Simulation summary

In2SeS (space group P-6m2) was studied in DFT-HSE06, where its computed band gap equals 1.35 eV.